W2GeSi3 (Amm2), (010) surface, 11.5 Å film | DFT-PBE | surface energy γ 2.09 J/m²
Ti4NbRu5 (P4/m), (101) surface, 5.6 Å film | r2SCAN+rVV10 (remark: doubtful: it includes the strain energy of another functional's geometry) | surface energy γ 3.26 J/m²
In3PSb2 (Imm2), (010) surface, 20.1 Å film | DFT (LDA) (remark: doubtful: it includes the strain energy of another functional's geometry) | surface energy γ 0.53 J/m²
MoSi₃C₄ (P3m1), (11-20) face, film 4.7 angstroms in thickness | DFT-PBE | surface energy γ 2.25 J/m²
2H-silver, (0001) face, film 14.4 angstroms in thickness | DFT-PBEsol (remark: doubtful: it includes the strain energy of another functional's geometry) | surface energy γ 0.98 J/m²; vs lab value: Ag (Fm-3m): mean surface energy 1.1 J/m² (at the melting point)
CdSb (Pbca), (001) surface, 12.8 Å film | DFT-PBEsol | surface energy γ 0.33 J/m²
Ni₂TlS₂ (I4/mmm), (101) face, film 10.7 angstroms in thickness | DFT-PBEsol | surface energy γ 0.50 J/m²
Fe₂CoAl (P4/mmm), (110) face, film 3.9 angstroms in thickness | DFT-PBEsol | surface energy γ 2.29 J/m²
Cu₃Al₄ (C2/m), (100) face, film 8.7 angstroms in thickness | MACE-MPA-0 (machine-learned potential) | surface energy γ 0.95 J/m²
WGeSi (I4mm), (110) face, film 11.6 angstroms in thickness | DFT-PBE | surface energy γ 1.96 J/m²
silica (P2₁), (100) face, film 13.1 angstroms in thickness | DFT-PBEsol (remark: doubtful: it includes the strain energy of another functional's geometry) | surface energy γ 1.83 J/m²; vs lab value: SiO2 (phase not stated): mean surface energy 0.287 J/m² (surface free energy in vacuo)
MgZnO₂ (P3m1), (11-20) face, film 8.2 angstroms in thickness | PBEsol+D3 (remark: doubtful: it includes the strain energy of another functional's geometry) | surface energy γ 1.62 J/m²
wurtzite zinc sulfide, (11-20) face, film 3.8 angstroms in thickness | DFT-PBE | surface energy γ 0.30 J/m²
TaW3Ag (Cm), (010) surface, 4.6 Å film | DFT-r2SCAN (remark: doubtful: it includes the strain energy of another functional's geometry) | surface energy γ 2.51 J/m²
tungsten mononitride (P6₃mc), (10-10) face, film 5.1 angstroms in thickness | DFT-PBE | surface energy γ 1.03 J/m²
TiVCo₂Si₂ (P2₁/m), (010) face, film 3.6 angstroms in thickness | DFT-PBEsol (remark: doubtful: it includes the strain energy of another functional's geometry) | surface energy γ 2.71 J/m²
SnPbSTe (R3m), (11-20) face, film 8.8 angstroms in thickness | DFT-PBE | surface energy γ 0.17 J/m²
aluminum nitride, (10-10) face, film 21.4 angstroms in thickness | MEAM (force field) | surface energy γ 1.61 J/m²
PdBiSb (P-1), (001) face, film 12.6 angstroms in thickness | AM05 | surface energy γ 0.43 J/m²
wurtzite zinc telluride (P6₃mc), (10-10) face, film 3.7 angstroms in thickness | DFT-PBEsol | surface energy γ 0.27 J/m²; vs lab value: ZnTe (F-43m): surface energy 0.56 J/m² ((110) face, fracture energy, fracture experiments)
hcp Al (P63/mmc), (11-20) surface, 11.4 Å film | PET-MAD-S 1.6 (machine-learned potential) | surface energy γ 1.07 J/m²; vs lab value: Al (Fm-3m): mean surface energy 0.98 J/m²
CoPdGeSi (P2₁), (001) face, film 9.4 angstroms in thickness | DFT-PBEsol | surface energy γ 1.11 J/m²
boron nitride (F-43m), (110) face, film 7.7 angstroms in thickness | DFT-PBEsol (remark: doubtful: it includes the strain energy of another functional's geometry) | surface energy γ 3.12 J/m²
Zr₃NbC₄ (R-3m), (11-20) face, film 8.2 angstroms in thickness | DFT-PBE | surface energy γ 3.08 J/m²
iron (Fm-3m), (111) face, film 21.6 angstroms in thickness | DFT-r2SCAN (remark: doubtful) | surface energy γ 3.06 J/m²; vs lab value: Fe (Im-3m): mean surface energy 2.1 J/m² (generally measured just below the melting point)
Zr₆CN₅ (C2/m), (100) face, film 14.5 angstroms in thickness | PW91 (remark: doubtful: it includes the strain energy of another functional's geometry) | surface energy γ 2.58 J/m²
yuanjiangite (AuSn), (11-20) face, film 8.6 angstroms in thickness | DFT-PBE | surface energy γ 0.71 J/m²
Ru2Al3 (I4/mmm), (001) surface, 21.5 Å film | DFT-PBE | surface energy γ 1.30 J/m²
FeNiB2 (P21/m), (010) surface, 7.5 Å film | DFT (LDA) (remark: doubtful: it includes the strain energy of another functional's geometry) | surface energy γ 3.55 J/m²
CoPd (R-3m), (11-20) face, film 8.0 angstroms in thickness | WC (remark: doubtful: it includes the strain energy of another functional's geometry) | surface energy γ 2.01 J/m²
hexagonal cadmium telluride (P6₃mc), (10-10) face, film 7.9 angstroms in thickness | DFT-PBEsol (remark: doubtful: it includes the strain energy of another functional's geometry) | surface energy γ 0.22 J/m²
In3Ga2As5 (Cm), (010) surface, 8.5 Å film | PBE+D3(BJ) (remark: doubtful: it includes the strain energy of another functional's geometry) | surface energy γ 0.67 J/m²